Calculated properties

pristine (001) facet of m-HfO2, surface Hf atom (bonded to 5 O and H; 0.9 Å below the adsorbate-free surface's top heavy atom; one of 2 alike) beside reacted GeH4 (split into GeH3 (on O) and H (on Hf)), coverage = 0.95/nm2 by PBEsol ΔSCF on r²SCAN+rVV10 geometries (remark: its lab check passed, but had no case like this; the surface is metastable, as it has a lower form; other products may be lower; less sure for a transition metal in a compound) -> binding energy offset of the hafnium 4f7/2 photoemission peak from the substrate's own peak 0.01 eV